DFT results

DFT-r2SCAN run on amorphous In-Ga-O with In:Ga = 1:1, O atom (bonded to 2 In and 1 Ga; 3.63 Å from the defect) at an O vacancy holding one H (charge +1; as H on metal; the missing O was bonded to 2 In and 1 Ga; nearest metals Ga at 1.7 Å, In at 2.1 Å, In at 2.8 Å, Ga at 3.1 Å and Ga at 3.2 Å) (remark: such values missed their lab check; a learned potential made the glass) finished: ¹⁷O quadrupolar coupling constant C_Q = 5.86 MHz, electric field gradient asymmetry parameter = 0.53
DFT-r2SCAN run on amorphous In-Ga-O with In:Ga = 2:1, In atom (bonded to 5 O and 1 H; to 5 O without the defect; 2.43 Å from the defect) at interstitial H (charge -1; as H on metal; nearest metals In at 1.9 Å, In at 2.0 Å, In at 2.4 Å, Ga at 2.7 Å and Ga at 3.2 Å) (remark: such values missed their lab check, which had only other elements; a learned potential made the glass; usually not the lowest form at this charge) finished: C_Q(¹¹⁵In) = 263 MHz, electric field gradient asymmetry parameter = 0.62
CCSD(T)//ωB97X-D3(BJ) run on gas-phase dissociation AsH2(SMe) → AsH(SMe) + H (remark: not checked against measurements) finished: D_0 = 2.85 eV
r²SCAN ΔSCF on r²SCAN+rVV10 geometries run on bare W(110) surface, C atom (in C8H23HfN4; bonded to 3 H and N; one of 7 alike) of reacted Hf(NMe2)4 (split into C8H23HfN4 (on W) and H (on W)), adsorbed at a surface density of 0.88 × 10¹⁴ per cm² (remark: its lab check passed, but had no case like this; other products may be lower) finished: EB(C 1s) (EF = 0, calibrated to one experimental line) = 285.59 eV
r²SCAN+rVV10 run on a free-standing (0001) film of 7 cation layers cut from wurtzite (P63mc) AlN, 2×2 cell, with 3 × (OH⁻ added on the positive face and H⁺ added on the negative face) per 33 Å² cell (remark: not checked against measurements; sensitive to the arrangement of H; the k-mesh can miss a band edge) finished: depth of the bulk conduction band minimum below the vacuum level of the positive polar face = 1.09 eV, Eea relative to the bulk conduction-band edge (negatively polarised face) = -0.79 eV
harmonic transition-state theory on r²SCAN+rVV10//rev-vdW-DF2 run on CH₂CHCHCCHCH* → CHCHCCHCH* + CH₂* on Cu(111) (remark: the same calculation in rev-vdW-DF2 missed its lab check on barriers; the saddle has no imaginary mode on a rigid slab) finished: base-10 logarithm of the forward reaction rate constant in s⁻¹ at 200 °C = -1.2, base-10 logarithm of the forward reaction rate constant in s⁻¹ at 300 °C = 1.3, base-10 logarithm of the forward reaction rate constant in s⁻¹ at 400 °C = 3.1, log10 of the reverse reaction rate per site in s⁻¹ at unit coverages and 300 °C = 10.3
DFT-HSE06 run on 4H-SiC, Ni substitutional on Si (Ni_Si), 4H polytype, charge +1, spin 1/2, on the hexagonal site of Si, about Cs symmetry, nucleus: Si with 4 C at 1.87 to 1.89 Å, 3.13 Å from the atom with the most spin, mean of 2 alike (remark: the isotropic part lacks core polarization) finished: Si-29 contact hyperfine constant = -13.6 MHz, A_dip(²⁹Si) (A∥ = A_iso + 2A_dip) = -2.10 MHz
DFT-HSE06 run on diamond-cubic Ge, substitutional Au impurity (Au_Ge), M_tot = 0 μ_B at q = +1, M_tot = 1 μ_B at q = 0 (remark: the spin is unsure) finished: configuration-coordinate difference ΔQ between the q = +1 and q = 0 equilibrium geometries = 2.39 amu^½ Å, maximum atomic displacement between charge states +1 and 0 = 0.09 Å
DFT-r2SCAN run on C [Fd-3m], Si migration by the vacancy mechanism, path: the lowest for long-range travel, on C's site, paired with a vacancy of C, charge -2 (remark: this method missed its lab check) finished: lowest eigenvalue of the saddle-point elastic dipole tensor relative to the orientation-averaged ground state (positive for lattice expansion) = -27.1 eV, intermediate principal component of the activation elastic dipole, saddle point minus orientation-averaged ground state (positive if it expands the crystal) = 21.6 eV, maximum eigenvalue of the elastic dipole difference P_saddle − ⟨Pgs⟩, with ⟨ ⟩ the average over orientations (positive = expansive) = 34.3 eV
transition-state theory on optB88-vdW//r²SCAN+rVV10 (no better than guessing on published processes) run on TiN(100) (bare) vs. a-Si₃N₄ (NH₂: 4.3 nm⁻², NH: 4.3 nm⁻²), initial uptake of RuO4 after the inhibitor pyrrole (100 Pa; a layer with a one-molecule gap in each cell wherever it stays), at 10 Pa precursor (remark: r2SCAN+rVV10 missed its lab check on sticking probabilities; first steps on ideal surfaces, not a film's selectivity; one patch of a glass that a learned potential made; the slab has a lower form; this approach missed its lab check on selectivity; uptake on Si3N4 is rough; uptake on TiN(100) may be too high) finished: decades of uptake selectivity, TiN(100) over Si₃N₄, at 150 °C = 7.9, decades of uptake selectivity, TiN(100) over Si₃N₄, at 250 °C = 7.3
B2GP-PLYP-D3(BJ)//ωB97X-D3(BJ) run on gaseous FeOCl2, name: dichlorooxoiron (remark: spin-contaminated) finished: quintet-to-triplet electronic energy change = 0.15 eV
HISS run on near-interfacial V_O in an amorphous HfO₂/InGa₃Zn₂O₈ bilayer, both layers amorphous, 0.1 Å into the amorphous HfO2 from interface 2, at a site bonded to 2 Hf + 1 In + 1 Zn, Fermi level at the VBM of amorphous InGa3Zn2O8, against O2 molecules (remark: one site in one model; the defect moves or rebonds away from this site; not converged with the cell's size; a lower structure may be missing; not checked against measurements) finished: formation energy (q = +2) = -4.12 eV